Computed values

compound & symmetry & theory & occupation n_5d per Ce atom & centroid of the occupied Ce 5d PDOS (E_F = 0) [eV] & occupation n_4f per Ce atom & centroid of the occupied Ce 4f PDOS (E_F = 0) [eV] & occupation n_3p per P atom & centroid of the occupied P 3p PDOS (E_F = 0) [eV] \\
\hline
trigonal Ce2PO2 & P-3m1, no. 164 & r2SCAN meta-GGA & 1.6 & -3.95 & 1.1 & -1.14 & 3.8 & -1.75 \\